Simulation summary

When thermal ALD of Mo on Mo(111) from MoCl5, then N2H4 (doses: 10 Pa for 2 s then 100 Pa for 10 s, with 5 s purges) is calculated with a mean-field microkinetic model on optB88-vdW//rev-vdW-DF2 (worse than guessing on published processes) (remark: this model missed its lab check; saturation is unsure, as dense layers rebuild the surface; etching, with solid MoN favoured; that may be false, as this functional puts deposition too far uphill), the net Mo loading per cycle at T = 200 °C is -1.0 atoms/nm².